Simulation summary

crystal; case; method; remark; binding energy of 2 F atoms relative to separate interstitials 6.1 Å into amorphous InGaZn4O7 (positive if bound), Fermi level at the amorphous InGaZn4O7 conduction-band edge [eV]
near-interfacial V_O defect containing 2 added F atoms, a-HfO2 on a-InGaZn4O7; z = 0.9 Å into amorphous InGaZn4O7, with z = 0 at interface 2; HSE; "one site in one model; not checked against measurements"; 2.44